Calculated properties

Formula, Space group, Functional, Lattice constant a [Å], Lattice constant b [Å], Lattice constant c [Å], Β of the conventional cell [°]
W5S4Se2Te4, Cm, r2SCAN+D3(BJ), 19.07, 3.341, 10.20, 93.45